r2SCAN+SOC run on Heusler InAg2Sc, copper-on-silver substitution, 1 in 16 (remark: doubtful: it includes the strain energy of another functional's geometry) finished: energy of substitution = 0.1 eV
PET-MAD-S 1.6 (machine-learned potential) run on Y4C2Te (space group R-3m) finished: formation enthalpy = -0.8 eV atom⁻¹